DFT results

According to HSE06-D3(BJ)//r2SCAN+rVV10 with a ωB97M-V cluster correction, the etch step (*O)3Si(OH) + HF(g) + H2O(g) → (*O)2SiF(OH) + *OH + H2O(g) (HF breaking the Si-O back bond, with H2O as the proton's relay) on (10-10) α-quartz SiO2 bearing 7.6 vicinal OH groups per nm² (1.31 nm² slab model) (remark: not checked against measurements) has a coadsorption energy E_coads of both reactant molecules (negative = bound) of -1.28 eV, a reaction energy from separated reactants to separated products of 0.29 eV and a reaction energy ΔEr (free reactants to adsorbed products, desorption excluded) of -0.15 eV. At the RPBE//r2SCAN+rVV10 level, the etch step (*N)2(*NH)Si(NH2) + HF(g) + H2O(g) → (*N)2(*NH)SiF + H2O(g) + NH3(g) (HF replacing NH2, with H2O as the proton's relay) on amorphous Si3N4 surface terminated with 4.3 NH2 and 4.3 NH per nm² (Si site, reactant r(Si-N) = 1.71, 1.71, 1.81, 1.85 Å, rupture of the 1.71 Å bond, A_cell = 1.16 nm²) (remark: not checked against measurements; one patch of a glass that a learned potential made; one site of one small amorphous model; the surface is metastable, as it has a lower form) shows a coadsorption energy E_coads of both reactant molecules (negative = bound) of -1.02 eV.